Task: estimate the r2SCAN with spin–orbit coupling result for holes in Li6UO6 (R-3m).
Answer: thermoelectric power (TEP) at 900 K with doping of 1e+18 per cubic centimetre 782 μV K⁻¹, thermoelectric power (TEP) at 900 K with doping of 1e+19 per cubic centimetre 584 μV K⁻¹, thermoelectric power (TEP) at 900 K with doping of 1e+20 per cubic centimetre 387 μV K⁻¹ and thermoelectric power (TEP) at 900 K with doping of 1e+21 per cubic centimetre 197 μV K⁻¹